Computed values

crystal & space group & system & theory & shortest Mn–neighbor distance in the first coordination shell [angstrom] & longest Mn–X distance (X = first-shell neighbor) [angstrom] \\
\hline
CoMn$_2$Ge & F$\bar{4}$3m, No. 216 & -3% biaxial strain in the (001) plane, other dimensions held & r2SCAN meta-GGA & 2.526 & 2.526 \\